Calculated properties

Crystal, Symmetry, Functional, Result
La4Mg3Ni2, P2/m, r2SCAN, heat of formation -0.20 eV/atom
Ta2Co3Ir3, Pmmm, r2SCAN, fractional change in magnetic moment per fractional change in volume 3.79; bulk modulus under hydrostatic loading 256 GPa